{"formula": "TiC (titanium(IV) carbide)", "sg": "P3m1", "xc": "HSE06", "remark": "doubtful: the gap is so narrow that the bands may be crossed or inverted", "calculated bandgap energy [eV]": 0.11}
{"formula": "Ge5C7", "sg": "P3m1", "case": "(0001) biaxial strain, ε = -2%", "xc": "rVV10", "atomic volume [Å^3/atom]": 11.5}
{"formula": "ZnAg2Sn", "sg": "Fm-3m", "xc": "LDA", "calculated bandgap energy [eV]": 0.00}
{"formula": "MoAlB MAB phase", "case": "external pressure of 15 GPa", "xc": "r²SCAN", "electronic DOS in a window of about ±0.2 eV centered on the Fermi energy [states/eV per atom]": 0.203}